First-principles data

Formula; Method; Remark; Result
Ni/Rh(100), single adatom at a close-packed step; transition-state theory on r2SCAN+rVV10 with PBEsol's prefactor; "this method missed its lab check on barriers; the program warned about an electronic state; the slab's magnetism may be an artefact; the prefactor is assumed, and may be tenfold off"; "step-edge exchange rate per path for adatom descent at 25 °C 7.2e-07 s⁻¹; step-edge exchange rate per path for adatom descent at 100 °C 0.0041 s⁻¹; step-edge exchange rate per path for adatom descent at 250 °C 77 s⁻¹; step-edge exchange rate per path for adatom descent at 400 °C 18000 s⁻¹"
single Hf adatom at a type-A step edge (square microfacet) of Ag(111); transition-state theory on RPBE with r2SCAN+rVV10's prefactor; "the same calculation in r2SCAN+rVV10 missed its lab check on barriers; the adatom is metastable, as it's lower once it enters or rearranges the surface; the prefactor is assumed, and may be tenfold off; only a scale, as the barrier is under 3 kT"; step-edge exchange rate per path for adatom descent at 400 °C 1.2e+11 s⁻¹
Zr/Al(111) (single adatom, B step, triangular microfacet); transition-state theory on r2SCAN+rVV10; "this method missed its lab check on barriers; the adatom is metastable, as it's lower once it enters or rearranges the surface; the prefactor is assumed, and may be tenfold off; only a scale, as the barrier is under 3 kT"; "step-edge exchange rate per path for adatom descent at 25 °C 1.2e+12 s⁻¹; step-edge exchange rate per path for adatom descent at 100 °C 1.3e+12 s⁻¹; step-edge exchange rate per path for adatom descent at 250 °C 1.5e+12 s⁻¹; step-edge exchange rate per path for adatom descent at 400 °C 1.6e+12 s⁻¹"
Pt/Au(100), single adatom at a close-packed step; transition-state theory on RPBE with r2SCAN+rVV10's prefactor; "the same calculation in r2SCAN+rVV10 missed its lab check on barriers; the adatom is metastable, as it's lower once it enters or rearranges the surface; the prefactor is assumed, and may be tenfold off"; "step-edge exchange rate per path for adatom descent at 25 °C 3.1e+08 s⁻¹; step-edge exchange rate per path for adatom descent at 100 °C 1.9e+09 s⁻¹; step-edge exchange rate per path for adatom descent at 250 °C 1.5e+10 s⁻¹; step-edge exchange rate per path for adatom descent at 400 °C 4.6e+10 s⁻¹"